SmPd3B (space group Pm-3m)
functional: SevenNet-l3i5 (machine-learned potential)
bulk modulus K: 134 GPa

CoFe₃Ni₄ (space group P4/mmm, no. 123), under +3% shear between [100] and [001]
functional: EAM (force field)
strain energy per atom: 3.345 meV/atom
τ_shear: 3.188 GPa

Cd2Al2Se3Te2 (space group P-3m1), +3% biaxial strain in the (0001) plane
functional: r²SCAN0
calculated smallest valence-to-conduction band gap at the same k-point: 2.844 eV

ordered Hg₀.₅Mg₀.₅S₀.₂₅Se₀.₇₅ (space group P3m1, no. 156)
functional: DFT-HSE06
calculated smallest valence-to-conduction band gap at the same k-point: 1.248 eV

Ir₄SnZn₃ (space group I4/mmm, no. 139)
functional: DFT-PBEsol
volume: 14 Å³ per atom

AgCNSe (space group Pnnm)
functional: DFT-PBEsol
volume: 22 Å³ per atom

Al2PSb (space group I-42d), -0.8% uniaxial strain along [100]
functional: MS1
remark: doubtful
CBM effective mass: 0.38 m_e

AgCu₄Ga₂LiS₈ (space group Amm2, no. 38), under biaxial strain of -1% in the (010) plane
functional: PBEsol+DMFT
largest local d moment surviving at long times in the paramagnet: 0.038 μB
max. d-shell μ_inst: 0.485 μB
m*/m_band: 1.027